Computed values

MnFe2Al3 (space group P4/mmm), at 4 GPa
functional: PBEsol+SOC
density of states N(E) averaged over approximately E_F ± 0.2 eV: 0.950 states/eV per atom
largest atomic spin magnetic moment: 2.077 μB
highest atom-resolved orbital moment m_L in absolute value: 0.042 μB

PdCu2Ag (space group P4/mmm), at the lattice parameters of PdCu2In
functional: r2SCAN
mean nearest-neighbor separation: 2.734 Å
mean distance between the silver site and the 12 closest atoms: 2.744 Å